Calculated properties

Ru7Sc4As6 (Im-3m) by r2SCAN => formation enthalpy -0.9 eV atom⁻¹
Ta24ScAs16S16 (Pm) by r2SCAN => formation enthalpy -0.9 eV atom⁻¹